Simulation summary

the gas-phase protolysis RuCl3I + HI → RuCl2I2 + HCl
functional: r2SCAN-D4//ωB97X-D3(BJ)
remark: the same calculation in ωB97M-V missed its lab check on transition metals' reaction enthalpies; a ground state's spin is unsure
enthalpy change from reactants to products at 298 K: -36.4 kJ mol⁻¹

gas-phase abstraction Pt(MeCp)(CH3)3 + F → Pt(MeCp)(CH2)(CH3)2 + HF
functional: PBE0-D3(BJ)//ωB97X-D3(BJ)
remark: the same calculation in ωB97M-V missed its lab check on transition metals' reaction enthalpies
enthalpy change from reactants to products at 298 K: -146.8 kJ mol⁻¹

the gas-phase ligand exchange NbH3F2 + SiH4 → NbH4F + SiH3F
functional: PW6B95-D3(BJ)//ωB97X-D3(BJ)
remark: not checked against measurements
enthalpy change from reactants to products at 298 K: 107.3 kJ mol⁻¹

gas-phase ligand exchange SnCl2 + SiH3N(CH3)2 → Sn(N(CH3)2)Cl + SiH3Cl
functional: ωB97M-V//ωB97X-D3(BJ)
remark: not checked against measurements
enthalpy change from reactants to products at 298 K: 33.0 kJ mol⁻¹
Gibbs free energy of reaction at 100 °C and 1 bar: 39.2 kJ mol⁻¹
Gibbs free energy of reaction at 200 °C and 1 bar: 40.9 kJ mol⁻¹
Gibbs free energy of reaction at 300 °C and 1 bar: 42.6 kJ mol⁻¹
Gibbs free energy of reaction at 400 °C and 1 bar: 44.3 kJ mol⁻¹

vapor-phase ligand metathesis of Co(CH2CHCH2)(CO)3 with TiCl4 giving CoCl(CO)3 and Ti(CH2CHCH2)Cl3
functional: ωB97M-V//ωB97X-D3(BJ)
remark: not checked against measurements
enthalpy change from reactants to products at 298 K: 37.0 kJ mol⁻¹
Gibbs free energy of reaction at 100 °C and 1 bar: 14.2 kJ mol⁻¹
Gibbs free energy of reaction at 200 °C and 1 bar: 8.6 kJ mol⁻¹
Gibbs free energy of reaction at 300 °C and 1 bar: 3.0 kJ mol⁻¹
Gibbs free energy of reaction at 400 °C and 1 bar: -2.5 kJ mol⁻¹

vapor-phase ligand metathesis of SiF4 with GeH4 giving SiHF3 and GeH3F
functional: ωB97M-V//ωB97X-D3(BJ)
remark: not checked against measurements
enthalpy change from reactants to products at 298 K: 89.1 kJ mol⁻¹
Gibbs free energy of reaction at 100 °C and 1 bar: 78.3 kJ mol⁻¹
Gibbs free energy of reaction at 200 °C and 1 bar: 75.4 kJ mol⁻¹
Gibbs free energy of reaction at 300 °C and 1 bar: 72.6 kJ mol⁻¹
Gibbs free energy of reaction at 400 °C and 1 bar: 69.8 kJ mol⁻¹

oxidative addition Rh(CH2CHCH2)(CO)2(g) + Cl2(g) → Rh(CH2CHCH2)Cl2(CO)2(g)
functional: CCSD(T)//ωB97X-D3(BJ)
remark: the same calculation in ωB97M-V missed its lab check on transition metals' reaction enthalpies
enthalpy change from reactants to products at 298 K: -212.0 kJ mol⁻¹

gas-phase abstraction Ru(dmbd)(CO)3 + O → Ru(CH3C(CH2)C(CH2)CH2)(CO)3 + OH, dmbd: 2,3-dimethylbutadiene
functional: PBE0-D3(BJ)//ωB97X-D3(BJ)
remark: the same calculation in ωB97M-V missed its lab check on transition metals' reaction enthalpies
enthalpy change from reactants to products at 298 K: -47.1 kJ mol⁻¹

protonolysis reaction ScBr3(g) + CH3CH2OH(g) → Sc(CH3CH2O)Br2(g) + HBr(g)
functional: PBE0-D3(BJ)//ωB97X-D3(BJ)
remark: the same calculation in ωB97M-V missed its lab check on transition metals' reaction enthalpies
enthalpy change from reactants to products at 298 K: 10.1 kJ mol⁻¹

gas-phase ligand exchange W((CH3)3CN)2(N(CH3)2)2 + AlH3 → WH((CH3)3CN)2(N(CH3)2) + AlH2(N(CH3)2)
functional: PBE0-D3(BJ)//ωB97X-D3(BJ)
remark: not checked against measurements
enthalpy change from reactants to products at 298 K: -32.1 kJ mol⁻¹

the gas-phase ligand exchange TiF4 + TiCl4 → TiClF3 + TiCl3F
functional: PBE0-D3(BJ)//ωB97X-D3(BJ)
remark: not checked against measurements
enthalpy change from reactants to products at 298 K: 4.3 kJ mol⁻¹

vapor-phase SiHCl insertion into a bond of WF6 producing W(SiHClF)F5
functional: ωB97M-V//ωB97X-D3(BJ)
remark: this method missed its lab check on transition metals' reaction enthalpies
enthalpy change from reactants to products at 298 K: -157.1 kJ mol⁻¹
Gibbs free energy of reaction at 100 °C and 1 bar: -103.2 kJ mol⁻¹
Gibbs free energy of reaction at 200 °C and 1 bar: -87.7 kJ mol⁻¹
Gibbs free energy of reaction at 300 °C and 1 bar: -72.1 kJ mol⁻¹
Gibbs free energy of reaction at 400 °C and 1 bar: -56.6 kJ mol⁻¹

protonolysis reaction TiCl4(g) + CH3SH(g) → Ti(CH3S)Cl3(g) + HCl(g)
functional: PBE0-D3(BJ)//ωB97X-D3(BJ)
remark: the same calculation in ωB97M-V missed its lab check on transition metals' reaction enthalpies
enthalpy change from reactants to products at 298 K: 40.5 kJ mol⁻¹

protonolysis reaction GeCl3I(g) + HI(g) → GeCl2I2(g) + HCl(g)
functional: PBE0-D3(BJ)//ωB97X-D3(BJ)
enthalpy change from reactants to products at 298 K: -12.0 kJ mol⁻¹

gas-phase ligand exchange AlH(CH3)2 + Si(CH3)3(N(CH3)2) → AlH(N(CH3)2)(CH3) + Si(CH3)4
functional: PW6B95-D3(BJ)//ωB97X-D3(BJ)
remark: not checked against measurements
enthalpy change from reactants to products at 298 K: -44.7 kJ mol⁻¹

gas-phase abstraction TiCpCl3 + GeH3 → TiCpCl2 + GeH3Cl
functional: PW6B95-D3(BJ)//ωB97X-D3(BJ)
remark: the same calculation in ωB97M-V missed its lab check on transition metals' reaction enthalpies
enthalpy change from reactants to products at 298 K: -68.3 kJ mol⁻¹